DFT results

With DD-PBE0 + transition-state theory with r2SCAN prefactors, we obtain for H_O (one H on an O site) in amorphous In-Ga-Zn oxide with In:Ga:Zn = 2:1:1 (mean over sites) (remark: a learned potential made the glass; not checked against measurements) a base-10 logarithm of the transition-state-theory rate (per second) for metal-bound H to hydroxyl conversion over the lowest barrier, q = +1, 100 °C of -2.9, a base-10 logarithm of the transition-state-theory rate (per second) for metal-bound H to hydroxyl conversion over the lowest barrier, q = +1, 250 °C of 1.6 and a base-10 logarithm of the transition-state-theory rate (per second) for metal-bound H to hydroxyl conversion over the lowest barrier, q = +1, 400 °C of 4.2. With HSE06 hybrid DFT, we obtain for a nearest-neighbor H_i–C_Si pair in Si (in its lowest form at each charge) an ε(+1/0) − E_VBM at ΔV/V = -1.5% (hydrostatic) of 0.221 eV, an ε(+1/0) − E_VBM at ΔV/V = +1.5% (hydrostatic) of 0.229 eV, a thermodynamic transition level +1/0 above the valence band edge for -2% biaxial strain on (001), in the most stable defect orientation of 0.128 eV, a thermodynamic transition level +1/0 above the valence band edge for +2% biaxial strain on (001), in the most stable defect orientation of 0.068 eV, a defect level E(+1/0) − Ev in the most stable orientation, uniaxially stressed along [110] to -1% strain of 0.135 eV and a defect level E(+1/0) − Ev in the most stable orientation, uniaxially stressed along [110] to +1% strain of 0.175 eV. Calculations on a Ga dangling bond (backed by three N) near the interface of SiO2 on GaN(1-100) (0.7 Å into the GaN from interface 2, total charge 0, reaction: Ga• + H2 → Ga-H + H) with r2SCAN meta-GGA (remark: one path at one site in one model; the end was held apart, and is no minimum; not checked against measurements) yield a final-state energy relative to the isolated neutral dangling bond and gas-phase H2 of 1.30 eV. Calculations on aqueous-phase water attack on the phosphosilicate glass (PSG) model cluster PO(OH)2-OSi(OH)3 with rupture of the P–O bond (3 further explicit waters, in pure water, an alternative to the lowest path found, direct path with no adduct) with ωB97M-V/C-PCM//B3LYP-D4 (remark: this method missed its lab check) yield a Gibbs free energy barrier at 25 °C (largest rise from the reactants or any preceding minimum) of 164.9 kJ mol⁻¹. Calculations on the reaction Ru(CH3)* + H* → Ru* + CH4* on Ru(0001) with optB88-vdW//rev-vdW-DF2 (remark: the same calculation in rev-vdW-DF2 missed its lab check; only an estimate, as no saddle converged) yield an activation barrier from reactants adsorbed at infinite separation of 0.84 eV. With ωB97M-V/SMD//B3LYP-D4, we obtain for the aqueous cleavage of the Hf-O bond of HfF3-OSi(OH)3 (a cluster model of a silicate of Hf) by H3PO4 (3 further explicit waters, etchant at 1 mol/L, a path on which the metal first binds the new group) (remark: this method missed its lab check; in ωB97M-V/SMD it lies below a neighboring minimum, so is no barrier from that side; includes the metal's uptake of water; the metal may hold too few waters; forms with a further bridge, which can be much lower, were left out) a relative free energy of the second transition structure (H transfer) at 25 °C, with the sum of the isolated reactants set to zero of -54.1 kJ mol⁻¹. With transition-state theory on RPBE//r2SCAN+rVV10, we obtain for the reaction O-Zr(NEtMe)3* + NH3 → O-Zr(NH2)(NEtMe)2* + HNEtMe (co-reactant's ligand exchange; following O-H* + Zr(NEtMe)4 → O-Zr(NEtMe)3* + HNEtMe; the grafted Zr is bonded to one O and one OH of the surface) on α-cristobalite SiO2(101) surface with a single-silanol density of 4.9 nm⁻² (1.63 nm² cell) (remark: r2SCAN+rVV10 missed its lab check on barriers; a lower path may exist; the products lie above the transition state) a log₁₀ of the first-order rate constant for reaction from the adsorbed state, in s⁻¹, at 300 °C of 9.0. Calculations on Ru_Ga in GaN (net spin 1 μB at charge 0 and 2 μB at charge -1, in a metastable form at charge -1) with HISS (remark: a lower electronic state was found; the carrier changes its orbital on the way; from an extrapolated curve; such barriers missed their lab check, and real ones can be far lower) yield a hole capture barrier Eb (classical, CCD, initial charge state q = -1) of 2.01 eV. With r2SCAN meta-GGA, we obtain for a Ga atom (with a share of the trapped electrons; neighbours O at 1.78, 1.92 and 2.02 Å; nearest metal Ga at 2.34 Å; 3.4 Å from the defect) at interstitial H (charge -1; as a hydroxyl; nearest metals Ga at 2.5 Å, In at 2.7 Å, In at 3.0 Å, In at 3.0 Å and In at 3.3 Å) in amorphous In-Ga-Zn oxide (In:Ga:Zn = 3:1:1) (remark: such values missed their lab check; a learned potential made the glass; it may ionize in a larger cell; metals trap two of the electrons, and in HSE06 such forms are almost never as stable as charge +1; includes a lasting rearrangement of the glass) a ⁷¹Ga C_Q of -38.4 MHz and a η (EFG) of 0.50. With DFT-LDA, we obtain for a rutile TiO2/SiO2 (100) superlattice (3 and 1 cation planes in turn, stress-free, space group P2/m, the ideal rutile cell's axes) (remark: the same calculation in r2SCAN+rVV10 missed its lab check; undoped rutile TiO2 comes out much too soft) a soft-mode frequency ωs in the a direction of 198 cm⁻¹, a wavenumber of the soft transverse optical phonon polarised along b of 198 cm⁻¹, a soft-mode frequency along the c axis of 145 cm⁻¹, a soft-mode fraction of the ionic dielectric constant along a of 0.19, a proportion of the ionic dielectric response along b arising from the soft phonon of 0.48 and a relative weight of the soft mode in the phonon part of the permittivity (E ∥ c) of 0.73. With HSE06+rVV10 on r2SCAN+rVV10 geometries, we obtain for single Na adatom on a free-standing pristine GaS monolayer (remark: the same calculation in r2SCAN+rVV10 missed its lab check) an adsorption energy at the most stable site, relative to the isolated atom (positive = bound) of 0.81 eV and an energy at the top of the pass-through barrier, relative to the atom far from the sheet of 1.51 eV. Calculations on a free-standing (100) slab of tetragonal (P42/nmc) Hf0.5Zr0.5O2 with 16 cation layers (indexed on a 3.6 × 3.6 × 5.2 Å cell, Hf and Zr in alternate planes, bare) with r2SCAN+rVV10 (remark: this method missed its lab check) yield a relative change in interlayer spacing from the bulk value for cation layers 1 and 2 (layer 1 at the surface, mean of the two faces) of -33.0 %, a relative change in interlayer spacing from the bulk value for cation layers 2 and 3 (layer 1 at the surface, mean of the two faces) of 33.3 %, a relative change in interlayer spacing from the bulk value for cation layers 3 and 4 (layer 1 at the surface, mean of the two faces) of -18.8 %, a relative change in interlayer spacing from the bulk value for cation layers 4 and 5 (layer 1 at the surface, mean of the two faces) of 15.3 %, a relative change in interlayer spacing from the bulk value for cation layers 5 and 6 (layer 1 at the surface, mean of the two faces) of -9.0 % and a relative change in interlayer spacing from the bulk value for cation layers 6 and 7 (layer 1 at the surface, mean of the two faces) of 6.7 %. Calculations on the He + Kr system (two neutral atoms in free space) (lowest electronic state found, the interaction energy over the bare nuclei's repulsion) with scalar-relativistic r2SCAN (remark: this method missed its lab check on noble gases' repulsion below 80 eV) yield a screening function at an interatomic distance of 0.3 Å of 0.182, a screening function at an interatomic distance of 0.35 Å of 0.152, a screening function at an interatomic distance of 0.4 Å of 0.130, a screening function at an interatomic distance of 0.45 Å of 0.111, a screening function at an interatomic distance of 0.5 Å of 0.0939 and a screening function at an interatomic distance of 0.6 Å of 0.0675. With HSE06 on r2SCAN+rVV10 geometries, we obtain for wz-Ga0.75Sc0.25N with a cation-site B concentration of 4.17% (stress-free, one quasi-random Ga34Sc12B2N48 cell, lowest unconstrained path found for polarization reversal in 48 formula units) (remark: not checked against measurements) a ferroelectric switching barrier of 80.5 meV per formula unit. Calculations on the gas-phase ligand exchange ScBr3 + Al(CH3)3 → Sc(CH3)Br2 + Al(CH3)2Br with r2SCAN-D4//ωB97X-D3(BJ) (remark: not checked against measurements) yield an enthalpy change of the reaction at 298 K of 47.4 kJ mol⁻¹. Calculations on the gas-phase dissociative ionization e⁻ + Rh(NMe2)3 → Rh(NMe2)2 + NMe2⁺ + 2 e⁻ with PBE0-D3(BJ)//ωB97X-D3(BJ) (remark: not checked against measurements; a ground state's spin is unsure; the ion is taken intact, though it has a lower isomer) yield a minimum energy thermochemically required for the reaction at 0 K of 11.08 eV. With harmonic transition-state theory on r2SCAN+rVV10//rev-vdW-DF2, we obtain for the Rh(C2H5)Cl2 + H → RhCl2 + C2H6 reaction with all species adsorbed on Al/Rh-terminated RhAl(110) (remark: the same calculation in rev-vdW-DF2 missed its lab check on barriers) a common logarithm of the rate constant of the forward reaction in s⁻¹ per site, at 200 °C and unit coverages of 4.7, a common logarithm of the rate constant of the forward reaction in s⁻¹ per site, at 300 °C and unit coverages of 6.3, a common logarithm of the rate constant of the forward reaction in s⁻¹ per site, at 400 °C and unit coverages of 7.4 and a log10 of the reverse reaction rate per site in s⁻¹ at unit coverages and 300 °C of 2.7. Calculations on La substituting for Ir at the unstable stacking fault for 1/6[11-2] slip on (111) in Ir (Fm-3m, cubic) with r2SCAN meta-GGA yield a net atomic charge of La from Bader analysis, site nearest the fault plane of 1.29 e, a nearest-neighbour distance of La at the site closest to the fault plane of 2.757 Å, a net atomic charge of La from Bader analysis, far from the fault of 1.27 e, a nearest-neighbor distance of La far from the fault of 2.797 Å and a defect relaxation volume away from the fault, in the bulk-like region of 12.5 Å^3. Calculations on the etch step (*Ge)(*GeH)(*Si)SiF + HF(g) → (*Ge)(*Si)SiF2 + *GeH2 (HF breaking the Si-Ge dimer bond) on Si0.5Ge0.5(100)-(2×1), with one H on each dimer atom (at a site where one Si atom starts bonded to F at 1.61, Si at 2.36, Ge at 2.39, Ge at 2.45 Å, 1.22 nm² cell) with rev-vdW-DF2//r2SCAN+rVV10 (remark: not checked against measurements; one random arrangement of the alloy) yield an adsorption energy of the reactant in the initial state, negative when bound of -0.33 eV and an E(product) − E(separated reactants) of -1.35 eV. With r2SCAN meta-GGA, we obtain for wurtzite AlN with Mg on 8.33% of the cation sites and Zr on 8.33% of the cation sites ((0001) film at +3% biaxial strain, one quasi-random Al40Mg4Zr4N48 cell) (remark: not checked against measurements) an ε11^S (static, ⊥ c) of 9.19 and a static dielectric constant along c at fixed strain of 12.40. Calculations on the 24 Ga atoms in a-InGaZnO4 model prepared by cooling at 3 K/ps (defect-free, quenched sample 4) with r2SCAN with semicore states (remark: such values missed their lab check; a learned potential made the glass) yield an absolute gallium-71 quadrupolar coupling C_Q averaged over all gallium atoms of 17.7 MHz, a mean abs(C_Q) of ⁷¹Ga (17 sites, Ga–O CN = 4) of 18.5 MHz and a mean abs(C_Q) of ⁷¹Ga (7 sites, Ga–O CN = 5) of 15.7 MHz. With r2SCAN+rVV10, we obtain for Zr on Cl's site in free-standing monolayer ZrNCl (β) (remark: depends on the cell's size; not checked against measurements) a formation energy when neutral (from hcp Zr and Cl2 gas) of 6.69 eV. With PBEsol on r2SCAN geometries, we obtain for Ag diffusion via vacancies in NTi (Fm-3m, cubic) (on N's site, paired with a vacancy of N, rich limits set by the pure elements or spontaneous vacancies, ignoring other compounds) (remark: the same calculation in r2SCAN missed its lab check; diffusion in real samples may be far faster) a diffusion activation energy at the equilibrium vacancy concentration under Ti-rich conditions of 3.51 eV and a diffusion activation energy at the equilibrium vacancy concentration under N-rich conditions of 6.05 eV. With HSE06 on r2SCAN geometries, we obtain for a Zn atom (bonded to 4 O; 3.38 Å from the defect) at an O vacancy (charge 0; the missing O was bonded to 3 Ga; nearest metals Ga at 1.4 Å, Ga at 1.6 Å, Ga at 2.3 Å, Ga at 3.4 Å and Zn at 3.4 Å) in Ga-Zn-O in the amorphous phase (Ga:Zn at. ratio 2:1) (remark: such values missed their lab check; a learned potential made the glass) a ⁶⁷Zn NMR quadrupolar coupling parameter C_Q of -16.2 MHz. With rev-vdW-DF2, we obtain for cyclo[CH(SiH3)CHCHCHCH] adsorbed on Si/Ti-terminated C54-TiSi2(131) (axes a < b < c) a longest C–C bond in the adsorbed species of 1.56 Å. With LDA on r2SCAN geometries, we obtain for the γ-line for a rigid shift of 1/2[1-10] on the (111) plane of AuCu (P4/mmm, tetragonal) (remark: not checked against measurements) a γ_usf with in-plane atomic positions held fixed and relaxation along the plane normal of 573 mJ/m². With B2GP-PLYP-D3(BJ)//ωB97X-D3(BJ), we obtain for the gas-phase reaction of Al(CF3) with a free electron to produce Al and the CF3⁻ anion (remark: not checked against measurements) a minimum energy thermochemically required for the reaction at 0 K of 1.35 eV. With r2SCAN+rVV10, we obtain for a wurtzite AlN(0001) capacitor with B-terminated TiB2(0001) electrodes under short-circuit boundary conditions (8 cation planes thick, AlB2-type TiB2 strained to fit the film, abrupt single-domain model) (remark: not checked against measurements) a through-thickness electric field in the film (positive along P, negative against it) of 7.0 MV/cm. With HSE06-D3(BJ)//r2SCAN+rVV10, we obtain for the ligand transfer F* + SiHCl(CH3)2 → H* + SiFCl(CH3)2, which hands H to a top Ga atom (originally bonded to 3 F and 2 O) on fluorinated β-Ga2O3(010), with 11.6 F per nm² (1.37 nm² cell) (remark: not checked against measurements; the surface is metastable, as it has a lower form) an adsorption energy of the reactant in the initial state, negative when bound of -1.00 eV, a reaction energy from the separated reactants to the separated products of -0.59 eV, a ΔE_rxn (separated reactants → adsorbed products, before desorption) of -1.52 eV and a desorption energy (E_des) of the gas-phase product of 0.93 eV. With CCSD(T)//ωB97X-D3(BJ), we obtain for Al–S bond scission on electron attachment to gas-phase AlS giving Al⁻ and neutral S (remark: not checked against measurements) a minimum energy thermochemically required for the reaction at 0 K of 3.67 eV. Calculations on a vacant O site with H introduced at the defect near the boundary between Si4O5N2 and (001)-oriented Si (0.3 Å into the amorphous Si4O5N2 from interface 1) with HISS (remark: one site in one model; its depth differs with its charge; the same calculation in HSE06 missed its lab check) yield a 0/-1 trap level above the silicon valence band edge of 1.29 eV. With rev-vdW-DF2, we obtain for the reaction RhCl(PF3)2* + SiCl3* → Rh(PF3)2* + SiCl4* on Si-terminated MnP-type RhSi(011) (axes b < a < c) (remark: this method puts whole depositions too far uphill) a ΔE_rxn (species adsorbed separately) of 0.80 eV.